Computed values

Hf4BiAsP2 (space group P-6m2), (11-20) surface, 9.3 Å film / DFT (LDA) / work function 4.1 eV
MoZr2Si6 (space group C222), (001)-oriented surface, film thickness 20.0 Å / DFT (LDA) / work function 3.8 eV
Y2PtSi (space group P21/m), (001) surface, 7.3 Å film / hybrid DFT (HSE06) (remark: doubtful) / work function 2.5 eV
Ga2Mo3TiC2 (space group P3m1), (11-20)-oriented surface, film thickness 7.6 Å / DFT (PBEsol) / work function 3.9 eV